ordered Sc0.5Al0.5N (No. 166) by r²SCAN => formation energy from the elements -1.8 eV per atom
Pt10InPb (No. 47) by GGA-PBEsol => formation energy from the elements -0.1 eV per atom
Ti3S4Te2 (No. 12) by rVV10 => formation energy from the elements -1.2 eV per atom
C5H9Cl4Hg2NO2 (No. 1) by GAM (remark: doubtful: it includes the strain energy of another functional's geometry) => formation energy from the elements -0.5 eV per atom
MoCo5PtAl (No. 38) by SOGGA (remark: doubtful: it includes the strain energy of another functional's geometry) => formation energy from the elements -0.2 eV per atom
Ag2Ni (No. 164) by SOGGA11 => formation energy from the elements 0.2 eV per atom
Au5Sn (P2/m) by SevenNet-l3i5 (machine-learned potential) (remark: doubtful: it relaxed to a cell whose proportions differ from the given one's by over 8%) => formation energy from the elements 0.0 eV per atom; vs experimental value: Au5Sn (ζ′, hcp, R32): formation enthalpy = -34.8 kJ/mol
GaAl6P4As3 (No. 160) by PET-MAD-S 1.6 (machine-learned potential) => formation energy from the elements -0.6 eV per atom
ZnGaSnBi3 (Imm2) by PET-OMAD-S (machine-learned potential) => formation energy from the elements 0.1 eV per atom
VRuNiSi3 (No. 25) by OFR2 (remark: doubtful: it includes the strain energy of another functional's geometry) => formation energy from the elements -0.4 eV per atom
AgIn4I5 (No. 166) by PET-OMat-S (machine-learned potential) => formation energy from the elements -0.5 eV per atom
Sc4AgZn2Al (C2/m), C2/m order by GGA-PBEsol => formation energy from the elements -0.4 eV per atom
ordered Al2Te0.75Se0.25 (No. 38) by r²SCAN (remark: doubtful: it relaxed to a cell whose proportions differ from the given one's by over 8%) => formation energy from the elements 0.0 eV per atom
GePb4C4Sn (I-4) by DFT-LDA (remark: doubtful: it includes the strain energy of another functional's geometry) => formation energy from the elements 1.2 eV per atom
LiP3O8 (C2/m) by r²SCAN => formation energy from the elements -2.2 eV per atom
TaWCo6 (No. 107) by HSE (remark: doubtful: it includes the strain energy of another functional's geometry) => formation energy from the elements 0.4 eV per atom